We ran r²SCAN on GaSrF$_{6}$ [R-3m, No. 166] and found that its gallium 4s occupation number per atom is 0.4, its E$_{F}$-referenced center of mass of the occupied Ga 4s partial DOS is -4.92 eV, its gallium 4p occupation number per atom is 0.5, its E$_{F}$-referenced center of mass of the occupied Ga 4p partial DOS is -3.01 eV, its fluorine 2p occupation number per atom is 5.6 and its E$_{F}$-referenced center of mass of the occupied F 2p partial DOS is -1.65 eV.
We ran r2SCAN+U shifted to the HSE06 gap on CePbTlCl$_{6}$ [P-31c, No. 163] and found that its direct absorption edge (α = 1 μm⁻¹) is 6.18 eV, its theoretical E$_{onset}$ − E$_{g}$ is 1.34 eV, its direct absorption edge (α = 10 μm⁻¹) is 7.46 eV, its α at 589 nm (direct transitions only) is 0.00 per μm and its ideal solar cell efficiency for a 0.5 μm thick absorber with direct absorption only is 0.0 %.